Simulation summary

## (100)-oriented Rh4Zn2AlSn surface (P4/mmm), outermost layer Rh2ZnAl, subsurface Rh2ZnSn
DFT-r2SCAN results
work function: 4.73 eV

## In7GaP8 (F-43m), point defect Sn(In), site 4a at 0 0 0, in the growth that favours it most
r2SCAN+rVV10 with HSE06 band edges results
formation energy with Fermi level at valence band top (charge +1): -0.84 eV
formation energy with Fermi level at valence band top (charge 0): 0.56 eV

## gallium monophosphide, interstitial Ru diffusion, doubly positive
DFT-r2SCAN results
remark: At the highest saddle the closed shell isn't the lowest electronic state; If the spin changes on the way, to 2 unpaired electrons, the barrier in r2SCAN in the smaller cell could be as low as 1.57 eV
migration barrier (in all three dimensions): 1.69 eV

## ZnP2S6 (C2/c), point defect Co(Zn)
r2SCAN with HSE06 band edges results
remark: further charges may be stable
zero phonon line (hole capture at charge -1): 2.15 eV
relaxation energy (hole capture at charge -1): 0.30 eV
mean phonon energy (hole capture at charge -1): 44 meV
lower bound on the Huang Rhys factor (hole capture at charge -1): 6.9
classical barrier to nonradiative capture (hole capture at charge -1): 2.82 eV
emission peak if radiative (hole capture at charge -1): 1.85 eV